Calculated properties

When hexagonal La$_3$CuTiSe$_7$ (#173) is calculated with PET-OMat-S (machine-learned potential), the elastic constant C$_{44}$ is 23.15 GPa, the Poisson's ratio ν$_H$ in the Hill approximation is 0.296, the polycrystalline longitudinal sound velocity is 3.784 km/s, the speed of sound (shear waves, polycrystal) is 2.037 km/s and the Debye temperature (elastic) is 228.2 K. We ran PET-OMAD-S (machine-learned potential) on tetragonal ZrNbSi$_2$P$_2$ (#99) and found that its elastic constant C$_{44}$ is 69.64 GPa, its Poisson's ratio ν$_H$ in the Hill approximation is 0.239, its polycrystalline longitudinal sound velocity is 7.059 km/s, its speed of sound (shear waves, polycrystal) is 4.134 km/s and its Debye temperature (elastic) is 544.4 K.